First-principles data

SiN_ads → N_ads + Si_ads step on the Si-terminated TaSi2(10-12) surface / harmonic transition-state theory on r2SCAN+rVV10//rev-vdW-DF2 (remark: the same calculation in rev-vdW-DF2 missed its lab check on barriers) / log10 of the forward rate constant in s⁻¹ (200 °C): 1.6 / log10 of the forward rate constant in s⁻¹ (300 °C): 3.5 / log10 of the forward rate constant in s⁻¹ (400 °C): 4.9
near-interfacial oxygen vacancy in the Al2O3/GaN(0001) system, 1.1 Å into amorphous Al2O3 from interface 2 (N face, (000-1), of GaN), site bonded to 3 Al / r2SCAN (remark: one site in one model; the defect moves or rebonds away from this site; not converged with the cell's size; the same calculation in HSE06 missed its lab check) / effective correlation energy U (charge -1): 0.35 eV
hexagonal SiC (4H, P6₃mc) with 1.0×10²¹ Sb atoms/cm³ occupying 2.08% of the C positions, neutral dopant in a periodic supercell, hexagonal site with 4 Si neighbors, undoped r2SCAN lattice parameters, 3m site symmetry, without SOC / HSE06 on r2SCAN geometries (remark: this method missed its lab check; another form is close in energy, and other methods may prefer it) / optical effective mass (undoped host with as many electrons in rigid bands): 0.421 m_e / unscreened plasma energy (undoped host with as many electrons in rigid bands): 1.82 eV
wurtzite AlN co-doped with Zn (16.7% of cation sites) and Si (16.7% of cation sites), (0001) film, -1% biaxial strain, one Al32Zn8Si8N48 SQS / LDA (remark: the same calculation in r2SCAN+rVV10 missed its lab check) / optical permittivity perpendicular to c: 4.74 / optical permittivity along c: 4.99